an isolated pair of neutral Ca and Xe atoms, lowest electronic state found, head-on collision, by centre-of-mass energy | scalar-relativistic LDA (remark: not checked against measurements) | r_min(E = 1 eV) 2.562 Å | r_min(E = 3 eV) 2.232 Å | r_min(E = 10 eV) 1.875 Å | r_min(E = 30 eV) 1.543 Å | r_min(E = 100 eV) 1.179 Å | r_min(E = 300 eV) 0.877 Å
an isolated pair of neutral Zn and Zr atoms, lowest electronic state found, head-on collision, by centre-of-mass energy | scalar-relativistic PBE0 (remark: not checked against measurements) | r_min(E = 1 eV) 2.114 Å | r_min(E = 3 eV) 1.920 Å | r_min(E = 10 eV) 1.633 Å | r_min(E = 30 eV) 1.349 Å | r_min(E = 100 eV) 1.058 Å | r_min(E = 300 eV) 0.819 Å
isolated system of one neutral niobium atom and one neutral silver atom, lowest electronic state found, head-on collision, vs. center-of-mass energy | scalar-relativistic MP2 (remark: not checked against measurements) | r_min(E = 1 eV) 2.024 Å | r_min(E = 3 eV) 1.888 Å | r_min(E = 10 eV) 1.664 Å | r_min(E = 30 eV) 1.424 Å | r_min(E = 100 eV) 1.153 Å | r_min(E = 300 eV) 0.920 Å
isolated system of one neutral silver atom and one neutral bismuth atom, lowest electronic state found, head-on collision, vs. center-of-mass energy | scalar-relativistic Hartree-Fock (remark: not checked against measurements; lacks spin-orbit coupling, which matters here) | r_min(E = 1 eV) 2.290 Å | r_min(E = 3 eV) 2.104 Å | r_min(E = 10 eV) 1.838 Å | r_min(E = 30 eV) 1.577 Å | r_min(E = 100 eV) 1.291 Å
isolated system of one neutral sulfur atom and one neutral silver atom, lowest electronic state found, head-on collision, vs. center-of-mass energy | scalar-relativistic Hartree-Fock (remark: not checked against measurements) | r_min(E = 1000 eV) 0.557 Å | r_min(E = 3000 eV) 0.3799 Å
isolated system of one neutral chlorine atom and one neutral silver atom, lowest electronic state found, head-on collision, vs. center-of-mass energy | scalar-relativistic CCSD(T) (remark: not checked against measurements) | r_min(E = 1000 eV) 0.567 Å | r_min(E = 3000 eV) 0.3863 Å
isolated system of one neutral arsenic atom and one neutral lead atom, lowest electronic state found, head-on collision, vs. center-of-mass energy | scalar-relativistic MP2 (remark: not checked against measurements; less sure, as one determinant describes the pair poorly) | r_min(E = 1000 eV) 0.700 Å
isolated system of one neutral sodium atom and one neutral cobalt atom, lowest electronic state found, head-on collision, vs. center-of-mass energy | scalar-relativistic CCSD(T) (remark: not checked against measurements; less sure, as one determinant describes the pair poorly) | r_min(E = 3000 eV) 0.2737 Å
an isolated pair of neutral B and Bi atoms, lowest electronic state found, head-on collision, by centre-of-mass energy | scalar-relativistic PBE0 (remark: not checked against measurements) | r_min(E = 300 eV) 0.657 Å | r_min(E = 1000 eV) 0.4423 Å | r_min(E = 3000 eV) 0.2881 Å
an isolated pair of neutral P and Kr atoms, lowest electronic state found, head-on collision, by centre-of-mass energy | scalar-relativistic LDA (remark: not checked against measurements) | r_min(E = 1 eV) 2.418 Å | r_min(E = 3 eV) 1.896 Å | r_min(E = 10 eV) 1.588 Å | r_min(E = 30 eV) 1.323 Å | r_min(E = 100 eV) 1.026 Å | r_min(E = 300 eV) 0.747 Å
isolated system of one neutral beryllium atom and one neutral aluminum atom, lowest electronic state found, head-on collision, vs. center-of-mass energy | scalar-relativistic PBE0 (remark: not checked against measurements) | r_min(E = 1000 eV) 0.2297 Å | r_min(E = 3000 eV) 0.1223 Å
an isolated pair of neutral K and Zn atoms, lowest electronic state found, head-on collision, by centre-of-mass energy | scalar-relativistic CCSD(T) (remark: not checked against measurements) | r_min(E = 1 eV) 2.504 Å | r_min(E = 3 eV) 2.087 Å | r_min(E = 10 eV) 1.612 Å | r_min(E = 30 eV) 1.275 Å | r_min(E = 100 eV) 0.964 Å | r_min(E = 300 eV) 0.718 Å
isolated system of one neutral neon atom and one neutral iron atom, lowest electronic state found, head-on collision, vs. center-of-mass energy | scalar-relativistic LDA (remark: not checked against measurements) | r_min(E = 1 eV) 1.751 Å | r_min(E = 3 eV) 1.533 Å | r_min(E = 10 eV) 1.290 Å | r_min(E = 30 eV) 1.064 Å | r_min(E = 100 eV) 0.809 Å | r_min(E = 300 eV) 0.587 Å
isolated system of one neutral ruthenium atom and one neutral tin atom, lowest electronic state found, head-on collision, vs. center-of-mass energy | scalar-relativistic PBE0 (remark: not checked against measurements) | r_min(E = 1000 eV) 0.705 Å | r_min(E = 3000 eV) 0.508 Å
isolated system of one neutral helium atom and one neutral antimony atom, lowest electronic state found, head-on collision, vs. center-of-mass energy | scalar-relativistic CCSD(T) (remark: not checked against measurements) | r_min(E = 1000 eV) 0.2855 Å | r_min(E = 3000 eV) 0.1624 Å
an isolated pair of neutral Cs and Tl atoms, lowest electronic state found, head-on collision, by centre-of-mass energy | scalar-relativistic LDA (remark: not checked against measurements) | r_min(E = 300 eV) 1.051 Å | r_min(E = 1000 eV) 0.788 Å | r_min(E = 3000 eV) 0.578 Å
an isolated pair of neutral Na and Al atoms, lowest electronic state found, head-on collision, by centre-of-mass energy | scalar-relativistic r2SCAN (remark: not checked against measurements) | r_min(E = 1 eV) 2.076 Å | r_min(E = 3 eV) 1.776 Å | r_min(E = 10 eV) 1.359 Å | r_min(E = 30 eV) 1.046 Å | r_min(E = 100 eV) 0.787 Å | r_min(E = 300 eV) 0.568 Å
isolated system of one neutral silicon atom and one neutral tin atom, lowest electronic state found, head-on collision, vs. center-of-mass energy | scalar-relativistic Hartree-Fock (remark: not checked against measurements) | r_min(E = 1000 eV) 0.550 Å | r_min(E = 3000 eV) 0.3718 Å
isolated system of one neutral carbon atom and one neutral tantalum atom, lowest electronic state found, head-on collision, vs. center-of-mass energy | scalar-relativistic ωB97M-V (remark: not checked against measurements) | r_min(E = 300 eV) 0.637 Å | r_min(E = 1000 eV) 0.4371 Å | r_min(E = 3000 eV) 0.2903 Å
an isolated pair of neutral N and As atoms, lowest electronic state found, head-on collision, by centre-of-mass energy | scalar-relativistic CCSD(T) (remark: not checked against measurements) | r_min(E = 1 eV) 1.281 Å | r_min(E = 3 eV) 1.243 Å | r_min(E = 10 eV) 1.152 Å | r_min(E = 30 eV) 1.011 Å | r_min(E = 100 eV) 0.800 Å | r_min(E = 300 eV) 0.580 Å
isolated system of one neutral cobalt atom and one neutral osmium atom, lowest electronic state found, head-on collision, vs. center-of-mass energy | scalar-relativistic LDA (remark: not checked against measurements; lacks spin-orbit coupling, which matters here) | r_min(E = 1 eV) 1.570 Å | r_min(E = 3 eV) 1.522 Å | r_min(E = 10 eV) 1.409 Å | r_min(E = 30 eV) 1.255 Å | r_min(E = 100 eV) 1.050 Å
isolated system of one neutral calcium atom and one neutral nickel atom, lowest electronic state found, head-on collision, vs. center-of-mass energy | scalar-relativistic ωB97M-V (remark: not checked against measurements) | r_min(E = 1000 eV) 0.508 Å | r_min(E = 3000 eV) 0.3396 Å
an isolated pair of neutral Fe and Zr atoms, lowest electronic state found, head-on collision, by centre-of-mass energy | scalar-relativistic r2SCAN (remark: not checked against measurements; r2SCAN's free Zr atom has a configuration that isn't the lowest in CCSD(T)) | r_min(E = 1 eV) 1.511 Å | r_min(E = 3 eV) 1.459 Å | r_min(E = 10 eV) 1.349 Å | r_min(E = 30 eV) 1.197 Å | r_min(E = 100 eV) 0.988 Å
an isolated pair of neutral Se and Rb atoms, lowest electronic state found, head-on collision, by centre-of-mass energy | scalar-relativistic MP2 (remark: not checked against measurements) | r_min(E = 1 eV) 2.110 Å | r_min(E = 3 eV) 1.978 Å | r_min(E = 10 eV) 1.726 Å | r_min(E = 30 eV) 1.435 Å | r_min(E = 100 eV) 1.127 Å | r_min(E = 300 eV) 0.855 Å
an isolated pair of neutral Fe and Os atoms, lowest electronic state found, head-on collision, by centre-of-mass energy | scalar-relativistic MP2 (remark: not checked against measurements; lacks spin-orbit coupling, which matters here; far from CCSD(T), as second order isn't enough) | r_min(E = 30 eV) 1.257 Å
an isolated pair of neutral In and Tl atoms, lowest electronic state found, head-on collision, by centre-of-mass energy | scalar-relativistic MP2 (remark: not checked against measurements) | r_min(E = 300 eV) 1.028 Å
isolated system of one neutral boron atom and one neutral hafnium atom, lowest electronic state found, head-on collision, vs. center-of-mass energy | scalar-relativistic PBE0 (remark: not checked against measurements; lacks spin-orbit coupling, which matters here) | r_min(E = 1 eV) 1.530 Å | r_min(E = 3 eV) 1.438 Å | r_min(E = 10 eV) 1.258 Å | r_min(E = 30 eV) 1.048 Å | r_min(E = 100 eV) 0.817 Å | r_min(E = 300 eV) 0.609 Å
isolated system of one neutral yttrium atom and one neutral hafnium atom, lowest electronic state found, head-on collision, vs. center-of-mass energy | scalar-relativistic PBE0 (remark: not checked against measurements; lacks spin-orbit coupling, which matters here) | r_min(E = 1 eV) 1.986 Å | r_min(E = 3 eV) 1.875 Å | r_min(E = 10 eV) 1.681 Å | r_min(E = 30 eV) 1.452 Å | r_min(E = 100 eV) 1.176 Å
isolated system of one neutral nitrogen atom and one neutral strontium atom, lowest electronic state found, head-on collision, vs. center-of-mass energy | scalar-relativistic LDA (remark: not checked against measurements) | r_min(E = 1 eV) 1.486 Å | r_min(E = 3 eV) 1.403 Å | r_min(E = 10 eV) 1.240 Å | r_min(E = 30 eV) 1.051 Å | r_min(E = 100 eV) 0.832 Å | r_min(E = 300 eV) 0.622 Å
isolated system of one neutral beryllium atom and one neutral ruthenium atom, lowest electronic state found, head-on collision, vs. center-of-mass energy | scalar-relativistic r2SCAN (remark: not checked against measurements) | r_min(E = 1000 eV) 0.3546 Å | r_min(E = 3000 eV) 0.2156 Å
isolated system of one neutral nitrogen atom and one neutral chlorine atom, lowest electronic state found, head-on collision, vs. center-of-mass energy | scalar-relativistic PBE0 (remark: not checked against measurements) | r_min(E = 1 eV) 1.234 Å | r_min(E = 3 eV) 1.183 Å | r_min(E = 10 eV) 1.074 Å | r_min(E = 30 eV) 0.929 Å | r_min(E = 100 eV) 0.735 Å | r_min(E = 300 eV) 0.519 Å
isolated system of one neutral selenium atom and one neutral palladium atom, lowest electronic state found, head-on collision, vs. center-of-mass energy | scalar-relativistic Hartree-Fock (remark: not checked against measurements) | r_min(E = 1000 eV) 0.641 Å | r_min(E = 3000 eV) 0.4615 Å